With ωB97X-D3(BJ), we obtain for the exit-channel complex of the gas-phase SiH2I2 + Al(C2H5)3 → SiH2ICH2CH3 + Al(C2H5)2I ligand exchange (multiplicity: singlet) a Si-I distance (bond that the reaction breaks) of 3.91 Å, a Si-I Mayer bond order (bond that the reaction breaks) of 0.03, a Al-C distance (bond that the reaction breaks) of 4.12 Å, a Al-C Mayer bond order (bond that the reaction breaks) of 0.00, a Si-C distance (bond that the reaction forms) of 1.86 Å and a Si-C Mayer bond order (bond that the reaction forms) of 1.10.
Calculations on the entrance-channel complex for gas-phase formation of GeH2ISiH2I from SiH2I2 and GeH2 by insertion (multiplicity: singlet) with ωB97X-D3(BJ) yield a Si-I distance (bond that the reaction breaks) of 2.44 Å, a Si-I Mayer bond order (bond that the reaction breaks) of 1.03, a Si-Ge distance (bond that the reaction forms) of 3.57 Å, a Si-Ge Mayer bond order (bond that the reaction forms) of 0.08, a Ge-I distance (bond that the reaction forms) of 2.82 Å and a Ge-I Mayer bond order (bond that the reaction forms) of 0.47.